Computed values

| Crystal | Space group | Theory | Total magnetic moment per atom [μ_B/atom] |
|---|---|---|---|
| orthorhombic BaSrAgRuO₅ | Pmmm | DFT-r2SCAN | 0.00 |
| monoclinic Li₅TcO₆ | C2/m | DFT-r2SCAN | 0.00 |
| trigonal CoGeO₃ | P3̄1c | r²SCAN+U | 0.00 |
| orthorhombic KI | Cmcm | DFT-PBE | 0.00 |
| monoclinic Na₂MnVF₆ | P2₁/c | DFT-PBE | 0.20 |
| triclinic NaLi₅B₂N₄ | P1̄ | DFT-HSE06 | 0.00 |
| hexagonal CaIn₂ | P6₃/mmc | DFT-r2SCAN | 0.00 |
| cubic CsSnCl₃ | P2₁3 | DFT-PBE | 0.00 |